* PbSi7C3Ge5 [R3m]: AM05 density of states within about 0.4 eV of the Fermi level 0.123 states/eV per atom
* CuIrNiAl [Pmmm]: GGA-PBEsol volume 12 Å³/atom
* WAlO4 [Cmmm], uniaxially strained by +1.5% along [010]: DFT-LDA density of states within about 0.2 eV of the Fermi level 0.223 states/eV per atom
* LaCoSiP [P4/nmm]: r²SCAN elastic constant C13 56.12 GPa, elastic constant C33 152.6 GPa, elastic constant C44 39.16 GPa, largest spin moment on one atom 0.670 μB, Poisson's ratio (Hill average) 0.264, longitudinal speed of sound in a polycrystal 5.483 km/s